* a free-standing (010) film of 6 cation layers cut from polar orthorhombic (Pca21) HfO2, polar axis c, 2×1 cell, bare, doped with 2 Y for Hf and 1 O vacancy per 53 Å² cell, dopants in the second cation layer at the face with the higher vacuum level before doping: r2SCAN+rVV10 (remark: not checked against measurements) solution energy E_sol with respect to C-type Y2O3 and monoclinic HfO2 -0.204 eV per Y, Δ(ΔE_vac) on doping (higher minus lower vacuum-level face of the undoped film) -0.49 eV
* isolated slab with 6 metal-atom layers built from bulk ferroelectric Pca21 ZrO2 in the (111) orientation, polar direction c, 1×2 lateral cell, positive face capped with 2 OH⁻ and negative face with 2 H⁺, 2 Y atoms on the Zr sublattice and 1 vacant O site per 92 Å² cell, dopants confined to the outermost cation layer of the negative-polarity face: LDA on r2SCAN+rVV10 geometries (remark: not checked against measurements; includes a lasting rearrangement of the host) solution energy E_sol with respect to C-type Y2O3 and monoclinic ZrO2 -0.589 eV per Y
* a free-standing (101) film of 6 cation layers cut from anatase (I41/amd) TiO2, 2×1 cell, bare, doped with 2 Y for Ti and 1 O vacancy per 39 Å² cell, dopants in the outermost cation layer: one-shot HSE06 on r2SCAN+rVV10 orbitals and geometries (remark: not checked against measurements) solution energy (taking up bixbyite Y2O3 and giving off rutile TiO2) 0.751 eV per Y